Simulation summary

DD-r2SCANH with spin-orbit coupling predicts that pabstite (BaO₉Si₃Sn) has a calculated band gap of 7.96 eV.

r2SCAN0 gives Ca₂₃GaO₃₂Zr₄ (space group Cm) a density of 3.60 g/cm³ and an energy above competing phases of 56 meV/atom.

r2SCAN+rVV10 predicts that S₂₄Ti₇V (space group Cm) has a volume of 18.5 Å³/atom.

r2SCAN+rVV10 gives the (2 0 1) orthorhombic CKNS surface a surface energy of 0.32 J/m2.

the study of doping limits (r2SCAN, against HSE06's band edges) predicts that high-temperature Ge₃Ru₂ has a n-type doping limit below the conduction-band bottom of 0.22 eV and a p-type doping limit above the valence-band top of -0.39 eV.

the study of doping limits (r2SCAN+rVV10, against HSE06's band edges) predicts that Ag₂Se₃Sn (space group Cc) has a n-type doping limit below the conduction-band bottom of -0.172 eV and a p-type doping limit above the valence-band top of 0.12 eV.

r2SCAN meta-GGA predicts that Ni₇Ti (space group P6̄m2) has a largest atomic moment of 0.72 μB, a magnetisation of 0.32 T, a size of the spin polarisation at Fermi level of 76 % and a lead of parallel spins over the best other order of 8 meV per magnetic atom.

HSE06 hybrid DFT gives BeS₄Zn₃ (space group I4̄2m) a calculated least direct gap of 4.00 eV.